Simulation summary

crystal & symmetry & theory & calculated direct gap E$_{g}$,dir [eV] \\
\hline
K2AgBiI6 & Fm-3m & HSE06@PBE & 2.352 \\